Task: estimate the rev-vdW-DF2 result for the reaction RuF* → Ru* + F* on Ru(0001) precovered with 3.9 C per nm² (1.02 nm² cell) (remark: the search may have missed a lower arrangement of the layer).
Answer: Ru-F distance in the transition state (breaking bond) 2.58 Å, magnitude of the transition state's imaginary frequency (rigid slab) 104 cm-1, net Bader charge on the adsorbate in the transition state -0.27 e and zero-point correction to the forward barrier -0.03 eV